Computed values

Formula & Space group & Functional & Result \\
\hline
Sn4SiGe3 & Cm & PBE & mixing energy relative to SnGe and SnSi in the Imm2 structure 5.851 meV per atom \\
ordered Sn$_{0.5}$Si$_{0.25}$Ge$_{0.25}$ & Imm2, orthorhombic & PBE & mixing energy relative to SnGe and SnSi in the Imm2 structure 2.845 meV per atom; maximum zone-centre phonon frequency ω$_{max}$ of the modelled cell 335.5 cm^-1 \\